## AuGeTe₄ [C2/m], -1.2% biaxial strain in the (010) plane
rev-vdW-DF2 results
electronic DOS in a window of about ±0.2 eV centered on the Fermi energy: 0.580 states/eV per atom
strain energy: 2.077 meV per atom
average in-plane stress (tensile positive): -1.020 GPa